thermal Ru ALD on Ru(10-11) using Ru(C6H6)(chd) followed by N2H4, doses: 10 Pa for 2 s then 100 Pa for 10 s, with 5 s purges, chd: 1,3-cyclohexadiene / a mean-field microkinetic model on rev-vdW-DF2 (worse than guessing on published processes) (remark: this model missed its lab check; the model has no sink for the precursor's carbon, so any that stays limits growth; no growth of Ru, with solid C favoured; that may be false, as this functional puts deposition too far uphill; not yet steady; a gap in growth may be false, as a full layer can jam in the model) / net number of Ru atoms deposited per unit area per cycle at 100 °C: 0.028 atoms/nm²